Crystal & System & Functional & Distance from the Rh atom to its nearest neighbour, N (charge -1) [Å] & Displacement of the Rh atom from the lattice site (charge -1) [Å] & Distance from the Rh atom to its nearest neighbour, N (charge -2) [Å] & Displacement of the Rh atom from the lattice site (charge -2) [Å] \\
\hline
cubic boron nitride & point defect $\mathrm{Rh_{B}}$ & DD-RSH-CAM & 1.90 & 0.00 & 1.91 & 0.09 \\